DFT results

Q: What does RPBE give for Si DB with Si_2O backbonding near the Al$_2$O$_3$/Si(001) interface (0.6 Å into the Si from interface 1, the upper (001) face of Si against Al2O3, total charge 0, reaction: Si• + H2O → Si-OH + H) (remark: one path at one site in one model; the released atom ends up bonded, not free; an end point may not be fully relaxed; more than one step, with one saddle converged; not checked against measurements)?
A: The transition-state energy, E$_{TS}$, with the bare neutral dangling bond and H$_2$O in the gas phase as the energy zero is 0.73 eV.